Q: What does DFT (r2SCAN) give for AgGeIrO$_6$ in No. 15?
A: The G is 43.7 GPa, the E is 116 GPa, the transverse contraction ratio is 0.33, the crystallographic density D$_x$ is 7.52 g cm⁻³, the bulk modulus is 95.1 GPa and the elastic anisotropy (universal index) is 1.8.